DFT results

We ran r²SCAN on HSE06 geometries on Os on Si's site in 4H-SiC [P63mc] (4H polytype, charge -1, spin 1/2, on the hexagonal site of Si, about Cs symmetry, nucleus: C with 4 Si at 1.88 to 1.90 Å, 4.77 Å from the atom with the most spin, mean of 2 alike) (remark: in a test radical the isotropic part was over 25% off the all-electron value) and found that its carbon-13 contact hyperfine coupling is 28.6 MHz and its dipolar part of the ¹³C hyperfine interaction, (A∥ − A_iso)/2 is 1.37 MHz.
When the O_C–O_C complex in cubic diamond (C) (charge +1, spin 1/2, about Cs symmetry, nucleus: C with 4 C at 1.54 to 1.55 Å, 2.51 Å from the atom with the most spin, mean of 2 alike) is calculated with DD-PBE0 on HSE06 geometries, the carbon-13 contact hyperfine coupling is 13.7 MHz, the dipolar part of the ¹³C hyperfine interaction, (A∥ − A_iso)/2 is 1.38 MHz and the Voronoi spin population of the atom is 0.010 electrons.
We ran PBEsol on HSE06 geometries on the C_N–V_N complex in h-BN (at the measured lattice, charge +1, spin 1/2, about Cs symmetry, nucleus: C with 3 B at 1.51 to 1.54 Å, part of the defect and with the most spin) and found that its carbon-13 contact hyperfine coupling is 21.6 MHz, its dipolar part of the ¹³C hyperfine interaction, (A∥ − A_iso)/2 is 43.6 MHz and its Voronoi spin population of the atom is 0.484 electrons.
We ran PBEsol on HSE06 geometries on C on O's site next to Sn on In's site in bixbyite In2O3 [Ia-3] (charge 0, spin 1/2, on the In site with 6 O at a mean 2.18 Å, about C1 symmetry, nucleus: C with 1 Sn at 2.12 Å and 3 In at 2.15 to 2.40 Å, part of the defect and with the most spin) and found that its carbon-13 contact hyperfine coupling is 58.9 MHz, its dipolar part of the ¹³C hyperfine interaction, (A∥ − A_iso)/2 is 51.5 MHz and its Voronoi spin population of the atom is 0.639 electrons.
When the C_O–Nb_Zr complex in m-ZrO₂ (charge -2, spin 1/2, on the O site with 4 Zr at a mean 2.21 Å, about C1 symmetry, nucleus: C with 1 Nb at 2.02 Å and 3 Zr at 2.15 to 2.21 Å, part of the defect, 2.02 Å from the atom with the most spin) is calculated with PBEsol on HSE06 geometries, the carbon-13 contact hyperfine coupling is -9.69 MHz, the dipolar part of the ¹³C hyperfine interaction, (A∥ − A_iso)/2 is 2.61 MHz and the Voronoi spin population of the atom is 0.012 electrons.
We ran DD-PBE0 on HSE06 geometries on C on N's site next to Ge on Al's site in wurtzite AlN [P63mc] (charge -1, spin 1/2, about Cs symmetry, nucleus: C with 1 Ge at 1.91 Å and 3 Al at 1.93 to 1.95 Å, part of the defect, 1.91 Å from the atom with the most spin) (remark: this charge is never the stable one; rough, as it's sensitive to the k-mesh) and found that its carbon-13 contact hyperfine coupling is 2.65 MHz and its dipolar part of the ¹³C hyperfine interaction, (A∥ − A_iso)/2 is 0.80 MHz.